Simulation summary

formula, symmetry, case, method, remark, transverse orbital magnetoresistance Δρ/ρ at Bλ = 100 T nm (averaged over three axes) [%], transverse orbital magnetoresistance Δρ/ρ at Bλ = 1000 T nm (averaged over three axes) [%], "orbital magnetoresistance with field parallel to current (average of three axes, B times mean free path = 100 T nm) [%]", "orbital magnetoresistance with field parallel to current (average of three axes, B times mean free path = 1000 T nm) [%]"
Y₅Ge₄, No. 64, "relaxed using the r2SCAN functional, b the shortest axis and a the longest", r²SCAN with spin–orbit coupling + Boltzmann transport with a constant mean free path, not checked against measurements, 1.4, 44, 0.88, 20
Sm-type metallic lithium, -, at the r2SCAN equilibrium geometry, HSE06 + Boltzmann transport with a constant mean free path, not checked against measurements, 0.90, 14, 0.058, 1.3
Ni2CuSn, Fm-3m, r2SCAN structure, r²SCAN + Boltzmann transport with a constant mean free path, not checked against measurements; the lattice has imaginary phonons at 295 K in one or more functionals, 0.60, 16, 0.14, 4.7
MgZn2-type Na₂Cs, -, at the r2SCAN equilibrium geometry, r²SCAN + Boltzmann transport with a constant mean free path, not checked against measurements, 3.0, 70, 0.82, 10
Bi₂Pd₃S₂, No. 199, at the r2SCAN equilibrium geometry, r²SCAN + Boltzmann transport with a constant mean free path, not checked against measurements, 0.93, 41, 0.52, 19
SnPtSr, No. 62, "r2SCAN-relaxed structure, b < a < c", PBEsol + Boltzmann transport with a constant mean free path, not checked against measurements, 2.2, 53, 1.0, 19
LiGe, No. 141, at the r2SCAN equilibrium geometry, r²SCAN with spin–orbit coupling + Boltzmann transport with a constant mean free path, not checked against measurements, 3.1, 78, 1.6, 30
luberoite (Pt₅Se₄), -, "r2SCAN-relaxed structure, b < a < c", PBEsol + Boltzmann transport with a constant mean free path, not checked against measurements, 4.5, 100, 3.0, 50
strontium triarsenide (SrAs₃), No. 12, "crystal structure from r²SCAN, lattice constants ordered c < b < a", PBEsol + Boltzmann transport with a constant mean free path, "not checked against measurements; without dispersion, so weakly bound layers or chains may lie too far apart", 3.7, 130, 1.5, 20
Co₆ZrGe₆, No. 191, at the r2SCAN equilibrium geometry, r²SCAN + Boltzmann transport with a constant mean free path, not checked against measurements, 1.8, 42, 0.61, 14
lanthanum ditelluride (LaTe₂), No. 28, "r2SCAN-relaxed structure, b < a < c", r²SCAN + Boltzmann transport with a constant mean free path, "not checked against measurements; without dispersion, so weakly bound layers or chains may lie too far apart; its Fermi surface is small, so slight doping could change this greatly", 8.0, 200, 0.27, 2.7
ZnIr₅Mg₂B₂, No. 127, at the r2SCAN equilibrium geometry, LAK + Boltzmann transport with a constant mean free path, not checked against measurements, 5.4, 130, 4.4, 75